Sr2Ca6SiGe3 [Pm] by DFT-LDA (remark: doubtful: it includes the strain energy of another functional's geometry) → enthalpy of mixing ΔH_mix from the Pmc21 end members SrCa3Ge2 and SrCa3Si2 0.115 meV atom⁻¹
monoclinic ordered Sr0.5Ca1.5Si0.5Ge0.5 [Pm] by B3PW91 (remark: doubtful: it includes the strain energy of another functional's geometry) → enthalpy of mixing ΔH_mix from the Pmc21 end members SrCa3Ge2 and SrCa3Si2 0.077 meV atom⁻¹